First-principles data

Formula; Symmetry; Theory; Energy of mixing from YAlO3 and InAlO3 in the Imma structure [meV/atom]
yttrium indium aluminum oxide (YInAl2O6); Imm2; PBE; 11.18